Computed values

1. AgY3Zn2(110) slab (space group No. 123), 7.5 Å thin film: WC (remark: doubtful: it includes the strain energy of another functional's geometry) γ_surf 1.36 J/m2
2. BaCuGa2Pd(110) slab (space group No. 129), 8.7 Å thin film: PBEsol γ_surf 0.91 J/m2